Q: What does r²SCAN+rVV10 give for Cs<sub>3</sub>NaU<sub>3</sub>S<sub>8</sub> (R-3m)?
A: The U–S nearest-neighbor distance is 2.69 Å, the Na–S nearest-neighbor distance is 2.89 Å and the Cs–S nearest-neighbor distance is 3.46 Å.